Computed values

| Compound | Space group | Case | Theory | Remark | Result |
|---|---|---|---|---|---|
| Zr(NEtMe)4 adsorbed on α-quartz SiO2(0001) with 9.7 geminal silanols per nm² | - | coverage 0.70 per nm², reacted: ZrC12H33N4 (with H from the surface, on O), 1 C-H bond opened and 1 N-H bond formed | ωB97M-V//r²SCAN+rVV10 | the same calculation in r2SCAN+rVV10 missed its lab check; other products may be lower | reactive adsorption energy E_ads vs. gas-phase adsorbate (more negative = stronger binding) -2.20 eV |
| 4H-SiC | P63mc | interstitial Ta, in its lowest form at each charge | r2SCAN | not checked against measurements | minimum eigenvalue of the elastic dipole tensor P(q = +1), electron chemical potential at the VBM (positive for a defect that expands the host) 24.9 eV; intermediate principal value of the force dipole tensor (elastic dipole, positive for dilation of the crystal) in the +1 charge state, E_F at the valence band top 25.5 eV; largest elastic dipole eigenvalue at charge +1, Fermi energy at the valence-band maximum (positive if the lattice expands) 30.0 eV |